First-principles data

[r2SCAN + spin-orbit coupling] MgS (P6₃mc), mobile holes (h⁺): absolute Seebeck coefficient S(T = 300 K) at doping level N = 1e+18 cm⁻³ = 640 uV/K, absolute Seebeck coefficient S(T = 300 K) at doping level N = 1e+19 cm⁻³ = 443 uV/K, absolute Seebeck coefficient S(T = 300 K) at doping level N = 1e+20 cm⁻³ = 257 uV/K, absolute Seebeck coefficient S(T = 300 K) at doping level N = 1e+21 cm⁻³ = 123 uV/K
[r2SCAN + spin-orbit coupling] HfAl4C4 (P-3m1), electrons (remark: The undoped crystal's own electrons and holes change the coefficient by 10 μV/K or more up to 10²⁰ per cm³ at 300 K, up to 10²¹ at 600 K and up to 10²¹ at 900 K, and the second set's often at heavier doping and lower temperature too. Those values, of which some even have their sign reversed, hang on the overlap, and on giving electrons and holes the same relaxation time. r2SCAN can close a real gap): absolute Seebeck coefficient S(T = 300 K) at doping level N = 1e+20 cm⁻³ = 1 uV/K
[r2SCAN + spin-orbit coupling] 8H-ZnS (P6₃mc), mobile holes (h⁺): absolute Seebeck coefficient S(T = 300 K) at doping level N = 1e+19 cm⁻³ = 363 uV/K
[r2SCAN + spin-orbit coupling] AuTe2I (Pmma), holes (remark: The undoped crystal's own electrons and holes change the coefficient by 10 μV/K or more up to 10²⁰ per cm³ at 300 K, up to 10²⁰ at 600 K and up to 10²⁰ at 900 K, and the second set's often at heavier doping and lower temperature too. Those values hang on the overlap, and on giving electrons and holes the same relaxation time. r2SCAN can close a real gap. HSE06 gives these bands no gap): absolute Seebeck coefficient S(T = 300 K) at doping level N = 1e+19 cm⁻³ = 1 uV/K, absolute Seebeck coefficient S(T = 300 K) at doping level N = 1e+20 cm⁻³ = 8 uV/K
[HSE06 + spin-orbit coupling] CaZnSi (P63/mmc), holes: absolute Seebeck coefficient S(T = 300 K) at doping level N = 1e+20 cm⁻³ = 7 uV/K
[HSE06 + spin-orbit coupling] RhBa₂TeO₆ (R3̄m), mobile holes (h⁺): absolute Seebeck coefficient S(T = 300 K) at doping level N = 1e+21 cm⁻³ = 50 uV/K
[r2SCAN + spin-orbit coupling] Ag2SeO3 (P21/c), electrons: absolute Seebeck coefficient S(T = 300 K) at doping level N = 1e+21 cm⁻³ = -28 uV/K
[HSE06 + spin-orbit coupling] Mg5Te4Se (P3m1), holes: absolute Seebeck coefficient S(T = 300 K) at doping level N = 1e+18 cm⁻³ = 379 uV/K, absolute Seebeck coefficient S(T = 300 K) at doping level N = 1e+19 cm⁻³ = 184 uV/K, absolute Seebeck coefficient S(T = 300 K) at doping level N = 1e+20 cm⁻³ = 73 uV/K, absolute Seebeck coefficient S(T = 300 K) at doping level N = 1e+21 cm⁻³ = 42 uV/K
[HSE06 + spin-orbit coupling] delafossite CuLaO₂ (R3̄m), mobile holes (h⁺): absolute Seebeck coefficient S(T = 300 K) at doping level N = 1e+18 cm⁻³ = 780 uV/K, absolute Seebeck coefficient S(T = 300 K) at doping level N = 1e+19 cm⁻³ = 582 uV/K, absolute Seebeck coefficient S(T = 300 K) at doping level N = 1e+20 cm⁻³ = 384 uV/K, absolute Seebeck coefficient S(T = 300 K) at doping level N = 1e+21 cm⁻³ = 190 uV/K
[HSE06 + spin-orbit coupling] Ga₇Cs (R3̄m), mobile holes (h⁺): absolute Seebeck coefficient S(T = 300 K) at doping level N = 1e+18 cm⁻³ = -35 uV/K, absolute Seebeck coefficient S(T = 300 K) at doping level N = 1e+19 cm⁻³ = -35 uV/K, absolute Seebeck coefficient S(T = 300 K) at doping level N = 1e+21 cm⁻³ = 1 uV/K
[r2SCAN + spin-orbit coupling] YSe2 (P21/c), electrons (remark: The undoped crystal's own electrons and holes change the coefficient by 10 μV/K or more up to 10¹⁸ per cm³ at 300 K, up to 10¹⁹ at 600 K and up to 10²⁰ at 900 K, and the second set's often at heavier doping and lower temperature too. Those values, of which some even have their sign reversed, hang on the gap, and on giving electrons and holes the same relaxation time. r2SCAN usually makes a gap too narrow. HSE06 gives these bands a gap of 0.54 eV): absolute Seebeck coefficient S(T = 300 K) at doping level N = 1e+20 cm⁻³ = -57 uV/K
[r2SCAN + spin-orbit coupling] Al₃YC₃ (P6₃/mmc), mobile holes (h⁺) (remark: The undoped crystal's own electrons and holes change the coefficient by 10 μV/K or more up to 10¹⁸ per cm³ at 300 K, up to 10¹⁹ at 600 K and up to 10²⁰ at 900 K, and the second set's often at heavier doping and lower temperature too. Those values, of which some even have their sign reversed, hang on the gap, and on giving electrons and holes the same relaxation time. r2SCAN usually makes a gap too narrow. HSE06 gives these bands a gap of 0.60 eV): absolute Seebeck coefficient S(T = 300 K) at doping level N = 1e+21 cm⁻³ = 36 uV/K
[HSE06 + spin-orbit coupling] Ag₆SiO₈S (I4₁/amd), mobile holes (h⁺): absolute Seebeck coefficient S(T = 300 K) at doping level N = 1e+21 cm⁻³ = 29 uV/K
[HSE06 + spin-orbit coupling] C₃H₅LiO₂ (P2₁/c), mobile holes (h⁺) (remark: The holes are so heavy that they may hop rather than move in bands, which the calculation assumes): absolute Seebeck coefficient S(T = 300 K) at doping level N = 1e+18 cm⁻³ = 838 uV/K, absolute Seebeck coefficient S(T = 300 K) at doping level N = 1e+19 cm⁻³ = 639 uV/K, absolute Seebeck coefficient S(T = 300 K) at doping level N = 1e+20 cm⁻³ = 441 uV/K, absolute Seebeck coefficient S(T = 300 K) at doping level N = 1e+21 cm⁻³ = 244 uV/K
[r2SCAN + spin-orbit coupling] Ca₃N₂ (C2/m), CB electrons: absolute Seebeck coefficient S(T = 300 K) at doping level N = 1e+21 cm⁻³ = -49 uV/K
[HSE06 + spin-orbit coupling] BaIrIn4 (Pmma), holes: absolute Seebeck coefficient S(T = 300 K) at doping level N = 1e+18 cm⁻³ = 4 uV/K, absolute Seebeck coefficient S(T = 300 K) at doping level N = 1e+19 cm⁻³ = 4 uV/K, absolute Seebeck coefficient S(T = 300 K) at doping level N = 1e+20 cm⁻³ = 4 uV/K
[HSE06 + spin-orbit coupling] Ca6GeO8 (Fm-3m), holes: absolute Seebeck coefficient S(T = 300 K) at doping level N = 1e+18 cm⁻³ = 768 uV/K, absolute Seebeck coefficient S(T = 300 K) at doping level N = 1e+19 cm⁻³ = 570 uV/K, absolute Seebeck coefficient S(T = 300 K) at doping level N = 1e+20 cm⁻³ = 372 uV/K, absolute Seebeck coefficient S(T = 300 K) at doping level N = 1e+21 cm⁻³ = 182 uV/K
[HSE06 + spin-orbit coupling] Rb₂Si₂O₅ (C2/c), CB electrons: absolute Seebeck coefficient S(T = 300 K) at doping level N = 1e+20 cm⁻³ = -65 uV/K
[HSE06 + spin-orbit coupling] 6H-ZnSe (P6₃mc), mobile holes (h⁺): absolute Seebeck coefficient S(T = 300 K) at doping level N = 1e+18 cm⁻³ = 497 uV/K, absolute Seebeck coefficient S(T = 300 K) at doping level N = 1e+19 cm⁻³ = 302 uV/K, absolute Seebeck coefficient S(T = 300 K) at doping level N = 1e+20 cm⁻³ = 125 uV/K, absolute Seebeck coefficient S(T = 300 K) at doping level N = 1e+21 cm⁻³ = 33 uV/K
[HSE06 + spin-orbit coupling] TiAgLaO₄ (P4/nmm), mobile holes (h⁺): absolute Seebeck coefficient S(T = 300 K) at doping level N = 1e+18 cm⁻³ = 684 uV/K, absolute Seebeck coefficient S(T = 300 K) at doping level N = 1e+19 cm⁻³ = 485 uV/K, absolute Seebeck coefficient S(T = 300 K) at doping level N = 1e+20 cm⁻³ = 289 uV/K, absolute Seebeck coefficient S(T = 300 K) at doping level N = 1e+21 cm⁻³ = 124 uV/K
[r2SCAN + spin-orbit coupling] MgSb₄Te₇ (P3̄m1), mobile holes (h⁺) (remark: The undoped crystal's own electrons and holes change the coefficient by 10 μV/K or more up to 10¹⁸ per cm³ at 300 K, up to 10¹⁹ at 600 K and up to 10²⁰ at 900 K, and the second set's often at heavier doping and lower temperature too. Those values, of which some even have their sign reversed, hang on the gap, and on giving electrons and holes the same relaxation time. r2SCAN can close a real gap. HSE06 gives these bands a gap of 0.12 eV): absolute Seebeck coefficient S(T = 300 K) at doping level N = 1e+19 cm⁻³ = 120 uV/K, absolute Seebeck coefficient S(T = 300 K) at doping level N = 1e+20 cm⁻³ = 63 uV/K, absolute Seebeck coefficient S(T = 300 K) at doping level N = 1e+21 cm⁻³ = 17 uV/K
[HSE06 + spin-orbit coupling] Sn₂PtFeNb₂ (I4̄2d), CB electrons: absolute Seebeck coefficient S(T = 300 K) at doping level N = 1e+18 cm⁻³ = -458 uV/K, absolute Seebeck coefficient S(T = 300 K) at doping level N = 1e+19 cm⁻³ = -264 uV/K, absolute Seebeck coefficient S(T = 300 K) at doping level N = 1e+20 cm⁻³ = -98 uV/K, absolute Seebeck coefficient S(T = 300 K) at doping level N = 1e+21 cm⁻³ = -37 uV/K
[HSE06 + spin-orbit coupling] Ba4Bi2O (P21/m), holes: absolute Seebeck coefficient S(T = 300 K) at doping level N = 1e+21 cm⁻³ = 24 uV/K
[HSE06 + spin-orbit coupling] 19H-SiC (P3m1), CB electrons: absolute Seebeck coefficient S(T = 300 K) at doping level N = 1e+18 cm⁻³ = -462 uV/K, absolute Seebeck coefficient S(T = 300 K) at doping level N = 1e+19 cm⁻³ = -266 uV/K, absolute Seebeck coefficient S(T = 300 K) at doping level N = 1e+20 cm⁻³ = -104 uV/K, absolute Seebeck coefficient S(T = 300 K) at doping level N = 1e+21 cm⁻³ = -23 uV/K
[HSE06 + spin-orbit coupling] AuLaSb₂ (P4/nmm), mobile holes (h⁺): absolute Seebeck coefficient S(T = 300 K) at doping level N = 1e+18 cm⁻³ = -12 uV/K, absolute Seebeck coefficient S(T = 300 K) at doping level N = 1e+19 cm⁻³ = -12 uV/K, absolute Seebeck coefficient S(T = 300 K) at doping level N = 1e+20 cm⁻³ = -14 uV/K
[HSE06 + spin-orbit coupling] perovskite TaSrO₂N (I4/mcm), CB electrons: absolute Seebeck coefficient S(T = 300 K) at doping level N = 1e+18 cm⁻³ = -510 uV/K, absolute Seebeck coefficient S(T = 300 K) at doping level N = 1e+19 cm⁻³ = -319 uV/K, absolute Seebeck coefficient S(T = 300 K) at doping level N = 1e+20 cm⁻³ = -161 uV/K, absolute Seebeck coefficient S(T = 300 K) at doping level N = 1e+21 cm⁻³ = -47 uV/K
[r2SCAN + spin-orbit coupling] Bi₂Ca₂Se₅ (P3̄m1), mobile holes (h⁺) (remark: The undoped crystal's own electrons and holes change the coefficient by 10 μV/K or more up to 10¹⁸ per cm³ at 600 K and up to 10¹⁹ at 900 K, and the second set's often at heavier doping and lower temperature too. Those values, of which some even have their sign reversed, hang on the gap, and on giving electrons and holes the same relaxation time. r2SCAN usually makes a gap too narrow. HSE06 gives these bands a gap of 0.72 eV): absolute Seebeck coefficient S(T = 300 K) at doping level N = 1e+21 cm⁻³ = 27 uV/K
[HSE06 + spin-orbit coupling] Bi₂Ca₂Sr₂S (I4/mmm), mobile holes (h⁺): absolute Seebeck coefficient S(T = 300 K) at doping level N = 1e+18 cm⁻³ = 328 uV/K, absolute Seebeck coefficient S(T = 300 K) at doping level N = 1e+19 cm⁻³ = 163 uV/K, absolute Seebeck coefficient S(T = 300 K) at doping level N = 1e+20 cm⁻³ = 73 uV/K
[HSE06 + spin-orbit coupling] AuCdRbS₂ (Pcca), CB electrons: absolute Seebeck coefficient S(T = 300 K) at doping level N = 1e+21 cm⁻³ = -28 uV/K
[r2SCAN + spin-orbit coupling] Bi₂TeI (R3̄m), mobile holes (h⁺) (remark: The undoped crystal's own electrons and holes change the coefficient by 10 μV/K or more up to 10²⁰ per cm³ at 300 K, up to 10²⁰ at 600 K and up to 10²¹ at 900 K, and the second set's often at heavier doping and lower temperature too. Those values, of which some even have their sign reversed, hang on the overlap, and on giving electrons and holes the same relaxation time. r2SCAN can close a real gap. HSE06 gives these bands no gap): absolute Seebeck coefficient S(T = 300 K) at doping level N = 1e+19 cm⁻³ = 0 uV/K
[HSE06 + spin-orbit coupling] InAsO3 (R3m), holes: absolute Seebeck coefficient S(T = 300 K) at doping level N = 1e+18 cm⁻³ = 771 uV/K, absolute Seebeck coefficient S(T = 300 K) at doping level N = 1e+19 cm⁻³ = 573 uV/K, absolute Seebeck coefficient S(T = 300 K) at doping level N = 1e+20 cm⁻³ = 376 uV/K, absolute Seebeck coefficient S(T = 300 K) at doping level N = 1e+21 cm⁻³ = 187 uV/K
[r2SCAN + spin-orbit coupling] Y₄C₇ (P2₁/c), mobile holes (h⁺) (remark: The undoped crystal's own electrons and holes change the coefficient by 10 μV/K or more up to 10¹⁹ per cm³ at 900 K, and the second set's often at heavier doping and lower temperature too. Those values hang on the gap, and on giving electrons and holes the same relaxation time. r2SCAN usually makes a gap too narrow. HSE06 gives these bands a gap of 1.19 eV): absolute Seebeck coefficient S(T = 300 K) at doping level N = 1e+21 cm⁻³ = 53 uV/K